Calculated properties

| Crystal | System | Method | Remark | Result |
|---|---|---|---|---|
| a-InGaZnO₄ cooled at a rate of 270 × 10¹² K/s | O atom (bonded to 3 In and 1 Ga; 2.52 Å from the defect) at an O vacancy holding one H (charge +1; as H on metal; the missing O was bonded to 2 In, 1 Ga and 1 Zn; nearest metals In at 2.0 Å, Zn at 2.2 Å, In at 2.8 Å, Ga at 3.3 Å and Ga at 3.5 Å) | r²SCAN | such values missed their lab check; a learned potential made the glass; includes a lasting rearrangement of the glass | ¹⁷O quadrupolar coupling constant C_Q -2.25 MHz; electric field gradient asymmetry parameter 0.76 |
| gas-phase addition pathway from CrO₂Cl₂ + H₂O to CrO(OH)₂Cl₂ | - | ωB97M-V//ωB97X-D3(BJ) | not checked against measurements | H(TS) − H(separated reactants) at 298 K on the singlet (S = 0) surface 139.1 kJ/mol |
| amorphous HfO2 with 6.7 OH per nm² | reaction O-H* + HfCp2Me2 → O-Hf(C5H5)2Me* + CH4 (HfCp2Me2 = bis(cyclopentadienyl)dimethylhafnium) at a full inhibitor layer of aniline (bound by aniline + OH* → C6H6N* + H2O; 4.2 per nm²), 1.19 nm² cell, gas at 10 Pa | transition-state theory on ωB97M-V//r2SCAN+rVV10 | not checked against measurements; from a constrained structure, not a true saddle; one patch of a glass that a learned potential made; with estimated vibrations | log10 of the forward rate constant from the adsorbed state (s⁻¹) at 250 °C -45.4 |
| pair of neutral Ga and Kr atoms in vacuum | lowest state found, impact parameter b = 0, vs. E_cm | scalar-relativistic CCSD(T) | not checked against measurements | classical turning point at 1000 eV 0.603 angstrom; classical turning point at 3000 eV 0.419 angstrom |
| CaZrO₃ in its perovskite form | (110)-oriented film under 0% biaxial strain, space group P-1, pseudocubic setting with a ≤ b | LDA | the same calculation in PBEsol on the r2SCAN+rVV10 structure missed its lab check | optical dielectric constant ε_opt (E ∥ a) 4.63; optical dielectric constant along the b axis 4.71; ε_∞ (E ∥ c) 4.71 |
| cubic gallium(III) arsenide | interstitial As (Asᵢ), most favourable atomic arrangement for each defect charge | HSE06 | - | thermodynamic transition level ε(+1/0) relative to the valence band maximum at a hydrostatic volumetric strain of -1.5% 0.895 eV; (+1/0) charge transition level above the VBM at -1% strain under uniaxial stress along [110], most favorable defect orientation 0.866 eV |
| one layer of pseudomorphic Cu on Mo(110) | - | r2SCAN+rVV10 | the added element's arrangement is assumed | d-band center ε_d (top-layer Cu, vs. E_F) -2.47 eV |
| zinc at the (10-13)[1-210] symmetric tilt grain boundary in hcp ruthenium | 0.67 nm² per solute atom | PBEsol | only its sign in r2SCAN was checked against measurements | Rice-Wang ΔW_sep per solute, no solute migration to a better surface site after cleavage (< 0 embrittling) -1.07 eV |